First-principles data

With GLLB-SC, we obtain for MgSnS2 (space group P4/nmm, #129) (at p = 6 GPa) an effective mass of electrons of 0.55 m0.
Calculations on MgIn2HfO6 (space group P-3m1, #164) with mBJ yield an effective mass of electrons of 0.45 m0.
With LDA, we obtain for BaSrTi2O6 (space group Pmm2, #25) an effective mass of electrons of 0.62 m0.
With PBEsol, we obtain for NaPF6 (space group Fm-3m, #225) an effective mass of electrons of 0.67 m0.
With r2SCAN, we obtain for ordered Sn0.5Si0.5O2 (space group Pmma, #51) (fixed GeSiO4 cell) an effective mass of electrons of 0.62 m0.